Formula  Symmetry  Theory  B/G  Longitudinal sound velocity [km/s]  Speed of sound (transverse waves) [km/s]  Average sound velocity [km/s]  Debye temperature [K]  κ$_L$,min [W/mK]
MgVAsO6  P-31c  r²SCAN  1.99  7.35  4.03  4.49  618  1.8